Within PBEsol ΔSCF on r2SCAN+rVV10 geometries, an O atom (in OH; bonded to H, and to 2 La of the surface; accepting an H bond from O) of reacted H2O2 (split into 2 × OH (on La)) on clean (0001) surface of hexagonal La₂O₃ (areal coverage of 0.83 per square nanometer) (remark: its lab check passed, but had no case like this; the substrate's O line converged slowly; other products may be lower; a little less sure, as it converged slowly) is found to have an O 1s binding energy shift relative to the substrate peak of 1.83 eV.
An O atom (bonded to 2 Si at 1.62 to 1.64 Å with an angle of 149°; 2.0 Å from the defect's centre; at the Si/SiO2 interface at the channel's lower face) at a Si dangling bond (backed by two Si and one O) with added F (charge 0; 0.1 Å into the amorphous SiO2 from the Si/SiO2 interface at the channel's lower face) in a stack of Si(001)/SiO₂/HfO₂ stack was studied in PBEsol ΔSCF on HSE06 geometries (remark: atoms' shifts narrowly missed their lab check; one small model of the interface), where its O 1s binding energy shift with respect to the same atom without the defect equals 0.14 eV, its initial-state contribution to the O 1s core-level shift relative to the same atom without the defect equals 0.11 eV and its ΔEB^final(O 1s), screening term only, vs. the same atom without the defect equals 0.03 eV.